| formula | space group | case | functional | surface formation energy [J m-2] | observed |
|---|---|---|---|---|---|
| CaF2 | Fm-3m | (311) surface, 4.9 Å film | PET-MAD-S 1.6 (machine-learned potential) | 1.2 | CaF2 (fluorite, Fm-3m): surface energy = 0.45 J/m² (controlled cleavage) |
| Pd2PtGe2 | Cmc21 | (010) face, d_slab = 6.8 Å | r²SCAN | 0.9 | - |